Calculated properties

compound; system; method; remark; result
nitrogen vacancy with an added hydrogen atom near the interface of Si3N4 deposited on the polar faces of Al0.25Ga0.75N; 1.4 Å into the Al0.25Ga0.75N from interface 1, the metal face, (0001), of Al0.25Ga0.75N against Si3N4; DFT-r2SCAN; "one site in one model; one charge is only metastable; the passivant doesn't stay bonded at the defect; its depth differs with its charge; the same calculation in HSE06 missed its lab check"; energy of the +4/+2 transition level relative to the valence-band edge of Al0.25Ga0.75N -0.23 eV
H_i at the SiO2/Al0.25Ga0.75N interface for both polarities of Al0.25Ga0.75N; 4.8 Å into the Al0.25Ga0.75N from interface 2, the N face, (000-1), of Al0.25Ga0.75N against SiO2, bonded to 1 N at charge +1, bonded to 3 Al at charge -1; DFT-r2SCAN; "one site in one model; the same calculation in HSE06 missed its lab check"; energy of the +1/-1 transition level relative to the valence-band edge of Al0.25Ga0.75N 2.14 eV
interstitial H near the interface of Al2O3 on Al0.25Ga0.75N(0001); 2.1 Å into the amorphous Al2O3 from interface 2, the N face, (000-1), of Al0.25Ga0.75N against Al2O3, bonded to 1 O at charge +1, bonded to 2 Al at charge -1; HISS; "one site in one model; its depth differs with its charge; the same calculation in HSE06 missed its lab check"; energy of the +1/-1 transition level relative to the valence-band edge of Al0.25Ga0.75N 3.27 eV